## tantalum mononitride (P-6m2), WC-type phase, compressed in the [2-1-10] direction under uniaxial stress conditions
DFT-r2SCAN results
lowest elastic wave modulus when strained 16% in compression: 92.3 GPa
lowest elastic wave modulus when strained 20% in compression: 22.0 GPa

## free-standing (112) slab of tetragonal (P42/nmc) Hf$_{0.5}$Zr$_{0.5}$O$_{2}$ with 16 cation layers, orientation given in the axes of a 3.6 × 3.6 × 5.2 Å cell, Hf planes alternating with Zr planes, both faces clean
one-shot HSE06 on r2SCAN+rVV10 orbitals and geometries results
remark: not checked against measurements
parent-crystal ΔE vs. bulk monoclinic (P21/c): 125.9 meV per cation

## reaction SiHF$_{2}$Br(g) + e⁻ → SiHF$_{2}$⁺(g) + Br⁻(g) + e⁻
ωB97M-V//ωB97X-D3(BJ) results
remark: not checked against measurements
thermochemical threshold E$_{th}$(0 K): 9.25 eV

## amorphous HfO$_{2}$ with 6.7 OH/nm², reaction [CH3O3S]* + HfCp(NMe2)3 → NMe2* + [CH3O3S]Hf(C5H5)(NMe2)2* (HfCp(NMe2)3 = (cyclopentadienyl)tris(dimethylamido)hafnium) at a full inhibitor layer of methanesulfonic acid (bound by MeSO3H + OH* → CH3SO3* + H2O; 4.2 per nm²), less one molecule per cell,, surface cell area 1.19 nm², p = 10 Pa
transition-state theory on r2SCAN+rVV10 results
remark: not checked against measurements; from a constrained structure, not a true saddle; one patch of a glass that a learned potential made; the reference layer relaxed to a lower form; with estimated vibrations
log₁₀ of the Arrhenius prefactor for the surface reaction starting from the adsorbed state, in s⁻¹, at 250 °C: 8.1
log10 of the forward rate constant from the adsorbed state (s⁻¹) at 250 °C: -8.8

## HF adsorbed on Si(111), with one OH on each top Si atom, coverage 0.87 per nm², intact
r2SCAN+rVV10 results
remark: an idealized termination
surface deformation energy: 0.23 eV
distortion energy of the adsorbate, E$_{dist}$,ads: 0.14 eV
ΔE$_{int}$ of the deformed adsorbate and slab: -1.17 eV
nonlocal dispersion component of E$_{ads}$: -0.08 eV
zero-point energy change upon adsorption (ΔZPE): 0.07 eV
largest harmonic wavenumber of the adsorbed species: 2637 1/cm

## gaseous SiBr4, name: silicon tetrabromide
PBE0-D3(BJ)//ωB97X-D3(BJ) results
remark: not checked against measurements
vertical electron affinity (VEA): 0.23 eV
adiabatic electron affinity (AEA): 1.30 eV
vertical detachment energy of the anion: 2.94 eV

## Y in place of Al paired with O in place of N at the 180° domain wall on (11-20) in wurtzite AlN, the armchair inversion boundary, charge +1, defect at (0.333, 0.667, 0) and (-0.333, 0.333, 0) of the non-polar parent's cell, one defect per 107 Å² of wall, wall moving held flat
r2SCAN on r2SCAN+rVV10 geometries results
remark: not checked against measurements; uncorrected for its images' field, which can attract the wall
overall energy barrier for the domain wall to pass the defect, easier direction: 2.151 eV
overall activation energy for the domain wall to cross the defect, harder direction: 2.193 eV

## copper (Fm-3m), solute element Ag at the (111)-oriented free surface, stepped (557) surface, no reconstruction, close-packed A steps separated by 12.4 Å terraces, one step-edge Cu replaced by Ag every 7.6 Å along the edge
DFT-PBEsol results
height h above the ideal (unrelaxed) step edge: 0.09 Å
lateral offset from the unrelaxed step edge toward the lower terrace: 0.06 Å
minimum Ag-Cu distance: 2.59 Å

## reaction TaI5(g) + 9/2 SiH3N(CH3)2(g) → TaSi2(s) + 9/2 CH3NCH2(g) + 5/2 SiI2(g) + 9 H2(g)
RPBE//rev-vdW-DF2 results
remark: this method missed its lab check, putting depositions too far uphill
reaction energy (electronic): 7.08 eV
Gibbs free energy change at 200 °C for gaseous reactants and products each at 1 bar: -0.58 eV
Gibbs free energy change at 300 °C for gaseous reactants and products each at 1 bar: -1.92 eV
Gibbs free energy change at 400 °C for gaseous reactants and products each at 1 bar: -3.29 eV

## porous organosilicate glass (SiCOH) with two methyl groups to three Si (modelled as Si27C18O45H54), reaction Si-CH3 + HF → Si-F + CH4 of one molecule with one Si-CH3 bond, at one 1.84 Å bond picked for a low transition state, with the attacked Si bonded to O at 1.62, O at 1.62, O at 1.63 and C at 1.84 Å, and the leaving C to H at 1.09, H at 1.10, H at 1.10 and Si at 1.84 Å at angles of 110°, 111° and 111° to the bond
r2SCAN+rVV10 results
remark: barely checked against measurements; the glass is a bond-switching model; probably about 0.2 eV too low, to judge by coupled cluster on molecules
transition-state energy relative to the gas-phase molecule and pristine glass: 1.25 eV
activation barrier ΔE‡ referenced to the molecule's most stable precursor state at the bond: 1.72 eV

## SiCl$_{4}$ on GaN(0001) where there are three F to every four outermost Ga atoms, coverage 0.95 per nm², reacted: split into SiCl3 (on F) and Cl (on Ga), 1 Si-Cl bond opened
r2SCAN+rVV10 results
remark: not checked against measurements; the slab has an unscreened polarization field; other products may be lower
adsorption energy of the reacted state relative to the gas-phase molecule (negative if exothermic): -1.78 eV

## amorphous 2:1:1 indium-gallium-zinc oxide, O atom (bonded to 2 In and 2 Zn at 1.99 to 2.21 Å), defect-free quenched configuration #6
r2SCAN with semicore states results
remark: such values missed their lab check; a learned potential made the glass
¹⁷O quadrupolar coupling constant C_Q: 4.54 MHz

## a-InGaZnO$_{4}$ (cooling rate 270 K/ps), O atom (bonded to 1 Ga and 2 Zn; 3.57 Å from the defect) at an O vacancy (charge 0; the missing O was bonded to 2 In and 1 Zn; nearest metals Zn at 1.7 Å, In at 1.9 Å, In at 2.4 Å, Zn at 2.9 Å and Zn at 3.1 Å)
DFT-r2SCAN results
remark: not checked against measurements; a learned potential made the glass; with the core hole its sign may differ
O 1s BE shift (initial state only) vs. mean O BE of the defect-free film: -0.16 eV
initial-state ΔBE(O 1s) vs. the same atom without the defect: -0.06 eV

## C adatom on Ru(0001) precovered with 11.8 F atoms per nm², slab cell with a surface area of 1.02 nm²
rev-vdW-DF2 results
remark: this method missed its lab check on clean surfaces
reaction energy of formation from gaseous CH$_{4}$ and gaseous H$_{2}$: 2.58 eV
change in adsorbate binding energy from the clean surface (positive = weakened, negative = strengthened): 1.48 eV

## the reaction Ti(CH3)Cl3* → TiCl3* + CH3* on Si-terminated C49-TiSi2(021) (axes a < c < b)
harmonic transition-state theory on RPBE//rev-vdW-DF2 results
remark: the surface itself rearranges; DFT didn't follow the whole path
log10 of the backward rate constant in site⁻¹ s⁻¹ at 300 °C and unit coverages: -2.5

## Cl substituting for Si at the (112)[1-10] symmetric tilt grain boundary in C11b MoSi2, one solute atom per 0.82 nm²
DFT-PBEsol results
remark: not checked against measurements
energy of the solute at its most stable segregation site minus that on a substitutional site in bulk MoSi$_{2}$: -1.06 eV

## amorphous Al$_{2}$O$_{3}$ with 7.2 OH/nm², reaction [C6H5S]* + Mo(CO)6 → [C6H5S]Mo(CO)5* + CO at a full inhibitor layer of benzenethiol (bound by PhSH + OH* → C6H5S* + H2O; 2.7 per nm²), less one molecule per cell,, surface cell area 1.11 nm², p = 10 Pa
transition-state theory on rev-vdW-DF2//r2SCAN+rVV10 results
remark: not checked against measurements; one patch of a glass that a learned potential made; the slab has a lower form; with estimated vibrations
Arrhenius activation energy of the surface reaction starting from the adsorbed state at 250 °C: 1.09 eV
log10 of the forward rate constant from the adsorbed state (s⁻¹) at 250 °C: 2.6
log10(k$_{rev}$/s⁻¹) at 250 °C: 6.8
log10 of the reaction probability per surface collision at 250 °C: -10.0

## MoS + Cl⁺ + 2e⁻ channel in the electron ionization of gas-phase MoSCl
B2GP-PLYP-D3(BJ)//ωB97X-D3(BJ) results
remark: not checked against measurements
thermochemical threshold E$_{th}$(0 K): 17.46 eV

## gas-phase ion-pair formation e⁻ + CuCp(PF3) → CuCp⁺ + PF3⁻ + e⁻
r2SCAN-D4//ωB97X-D3(BJ) results
remark: not checked against measurements
thermochemical threshold E$_{th}$(0 K): 9.90 eV

## reaction Ti(C2H5)CpCl2* → Ti(C2H4)CpCl2* + H* on Al-terminated γ-TiAl(110)
rev-vdW-DF2 results
remark: this method missed its lab check; the barrier may be too low, as DFT didn't follow the whole path; the barrier may be far too high, as the path may not begin at the reactant's lowest pose
transition-state energy relative to the adsorbed reactant: 0.98 eV

## gaseous Ga(MeCp)Me, name: methyl(methylcyclopentadienyl)gallium
binary-encounter-Bethe (BEB) theory on Hartree-Fock orbitals with an ωB97M-V threshold results
remark: not checked against measurements
electron-impact TICS at 50 eV: 18.9 Å²
electron-impact TICS at 70 eV: 19.8 Å²
electron-impact TICS at 100 eV: 19.2 Å²
electron-impact TICS at 200 eV: 15.2 Å²
electron-impact TICS at 500 eV: 9.04 Å²
electron-impact TICS at 1000 eV: 5.55 Å²

## gas-phase reaction Ta(SiH3)F4 → TaF4 + SiH3
PBE0-D3(BJ) results
R(Ta-Si_LG) in the reactant, LG = leaving group: 2.646 Å
Σ(Wiberg-Mayer bond orders) to the leaving ligand: 0.94
relaxed force constant of the dissociating bond: 136 N/m
total Bader charge of the departing ligand in the reactant complex: -0.03 e
vertical electronic dissociation energy (unrelaxed fragments): 253 kJ/mol

## anatase TiO2 with 4 Ga for Ti and 4 Sb for Ti in 8 formula units, lowest arrangement found, stress-free, space group P2/c
DFT-PBEsol results
remark: not checked against measurements
lowest Γ-point optical phonon frequency (24-atom cell, no LO-TO splitting): 67 1/cm
ω$_{max}$(Γ) (optical modes, 24-atom cell, no LO-TO splitting): 785 1/cm

## BaPd2Sb2 (I4/mmm), r2SCAN structure
LAK + Boltzmann transport with a constant mean free path results
remark: the same calculation in r2SCAN missed its lab check; without dispersion, so weakly bound layers or chains may lie too far apart
295 K Hall concentration (unsigned, from the mean Hall coefficient): 14.8 ×10²² cm⁻³
μ$_{H}$(295 K) per nm of mean free path: 0.266 cm²/(V s)

## gaseous Fe(C4H6)⁺, cation of: (butadiene)iron
ωB97M-V//ωB97X-D3(BJ) results
multiplicity of the electronic ground state: 4

## insertion reaction Ta(CH$_{3}$)$_{3}$Cl$_{2}$ + SiH$_{2}$ → Ta(SiH$_{2}$Cl)(CH$_{3}$)$_{3}$Cl in the gas phase
ωB97X-D3(BJ) results
remark: the bond is only partly broken in the product
entropy of reaction at 298 K and 1 bar: -167.8 J/(mol K)
zero-point energy correction to the reaction enthalpy: 18.1 kJ/mol

## gas-phase ion-pair formation e⁻ + SiEtCl → SiCl⁻ + C2H5⁺ + e⁻
CCSD(T)//ωB97X-D3(BJ) results
remark: not checked against measurements
thermochemical threshold E$_{th}$(0 K): 9.82 eV

## amorphous ternary oxide containing indium and zinc in a mole ratio of 1 to 3, In atom (bonded to 6 O; 3.66 Å from the defect) at an O vacancy (charge +2; the missing O was bonded to 4 Zn; nearest metals Zn at 2.4 Å, Zn at 2.5 Å, Zn at 2.6 Å, Zn at 2.6 Å and Zn at 3.3 Å)
DFT-r2SCAN results
remark: not checked against measurements; a learned potential made the glass; includes a lasting rearrangement of the glass; without the cell's charged background, about 0.2 eV higher per unit of positive charge; with the core hole its sign may differ
In 1s BE shift (initial state only) vs. mean In BE of the defect-free film: 0.03 eV
initial-state ΔBE(In 1s) vs. the same atom without the defect: 0.22 eV

## vapor-phase conversion of ScCl$_{3}$ and AlH(CH$_{3}$)$_{2}$ into ScHCl$_{2}$ and Al(CH$_{3}$)$_{2}$Cl by exchange of ligands
collision-limit rate theory on ωB97M-V//ωB97X-D3(BJ) results
remark: not checked against measurements; no saddle was found, and the real rate may be far lower; the pair may be trapped as a complex
log10 of an upper bound on the high-pressure-limit rate coefficient in cm³ molecule⁻¹ s⁻¹ at 100 °C: -14.8
log10 of an upper bound on the high-pressure-limit rate coefficient in cm³ molecule⁻¹ s⁻¹ at 200 °C: -13.4
log10 of an upper bound on the high-pressure-limit rate coefficient in cm³ molecule⁻¹ s⁻¹ at 300 °C: -12.5
log10 of an upper bound on the high-pressure-limit rate coefficient in cm³ molecule⁻¹ s⁻¹ at 400 °C: -11.9

## ferroelectric lithium metatantalate, W$_{i}$ center, chemical potentials referenced to the elemental phases
DFT-HSE06 results
remark: a lower state may be missing; a hybrid suits this metal reservoir poorly; not checked against measurements
formation energy in the +1 charge state with the Fermi level at the valence band maximum: 0.95 eV
formation energy in the 0 charge state with the Fermi level at the valence band maximum: 5.66 eV

## an isolated pair of neutral N and Ar atoms, lowest electronic state found, relative to the separate atoms
scalar-relativistic MP2 results
remark: not checked against measurements
interatomic potential energy U(r) at r = 2.4 Å: 0.424 eV
interatomic potential energy U(r) at r = 2.6 Å: 0.192 eV
interatomic potential energy U(r) at r = 2.8 Å: 0.079 eV
interatomic potential energy U(r) at r = 3 Å: 0.027 eV

## platinum (Fm-3m), shear displacement of 1/6[11-2] across the (111) slip plane
DFT-r2SCAN results
magnitude of the slip displacement vector: 1.609 Å